First-principles data

crystal & case & functional & remark & ν̃_harm of the band's lowest-wavenumber component [cm-1] & ω_harm (highest mode of the band) [cm-1] & harmonic infrared absorption frequency for surface-normal polarisation [cm-1] & infrared absorption wavenumber (harmonic approx., in-plane field) [cm-1] \\
\hline
amorphous SiO2 surface with 4.1 OH groups per nm² & band of the bend of OH bonded to Si (mixed with the Si-O stretch of OH bonded to Si; motion of the slab's own bonds; the highest in wavenumber of 3 such; 2 modes per cell) at the reacting site before the step O-H* + O-Si(nPr)Cl2* → (O)2Si(nPr)Cl* + HCl (earlier: Si(nPr)Cl3 binds at O-H and loses Cl as HCl), simulation cell of 1.5 nm² & r2SCAN+rVV10 & such values missed their lab check in r2SCAN+rVV10; one small patch, and a learned potential made the glass & 1027 & 1052 & 1029 & 1044 \\